When a 2D slab of InSbTe₃ (No. 62) (4-layer-thick film) is calculated with rVV10, the ionization potential is 5.1 eV.

When the (100) surface of tetragonal AgTaO₃ (t_film = 8.3 Å) is calculated with r2SCAN+rVV10, the ionization potential is 6.3 eV.

We ran DFT (PBEsol) on the (112̄0) surface of KAsSeO₆ (No. 149) (t_film = 4.8 Å) and found that its ionization potential is 6.8 eV.

We ran DFT-LDA on the (100) surface of LiO₃ (No. 44) (t_film = 5.4 Å) and found that its ionization potential is 6.0 eV.

When the (100) surface of stannite Cu₂HgGeTe₄ (No. 121) (t_film = 6.1 Å) is calculated with DFT (PBEsol), the ionization potential is 4.8 eV.

We ran vdW-DF-cx on the (101̄1) surface of ilmenite-type MgGeO₃ (No. 148) (t_film = 16.4 Å) and found that its ionization potential is 6.0 eV.

We ran HSE06 hybrid DFT on the (010) surface of MgCdHgS₃ (No. 44) (t_film = 6.2 Å) and found that its ionization potential is 6.3 eV.

When the (001) surface of KNaZnSe₂ (No. 15) (t_film = 5.4 Å) is calculated with HSE06 hybrid DFT, the ionization potential is 5.1 eV.

When the (100) surface of YSc₂N₃ (No. 63) (t_film = 5.7 Å) is calculated with r2SCAN+D3(BJ), the ionization potential is 3.7 eV.

When a 2D slab of SiSSe (No. 14) (number of layers: 1) is calculated with vdW-DF-cx, the ionization potential is 6.3 eV.

When the (111) surface of Rb₂ZrBr₆ (No. 225) (t_film = 12.3 Å) is calculated with DFT (PBEsol), the ionization potential is 6.3 eV.

When the (100) surface of BeCdSn2As4 (I-4) (8.7 Å film) is calculated with r2SCAN meta-GGA, the ionization potential is 4.9 eV.

When the (112̄0) surface of InSnI₃ (No. 148) (t_film = 8.0 Å) is calculated with SCAN, the ionization potential is 5.6 eV.

When the (100) surface of BaHgAsF (P4/nmm) (4.4 Å film) is calculated with DFT (PBEsol), the ionization potential is 3.9 eV.

We ran HSE06 hybrid DFT on the (110) surface of double perovskite Ba₂HoNbO₆ (t_film = 5.9 Å) and found that its ionization potential is 6.0 eV.

We ran N12-SX on a 2D slab of CuGeO₃ and found that its ionization potential is 8.1 eV.